First-principles data

compound & symmetry & case & functional & strain energy E$_s$ [meV atom⁻¹] & ⟨σ$_∥$⟩ (tension positive) [GPa] \\
\hline
LaB$_2$C$_2$ & P4/mbm & +2% biaxial strain in (001), no Poisson relaxation & PET-OMat-S (machine-learned potential) & 15.77 & 10.42 \\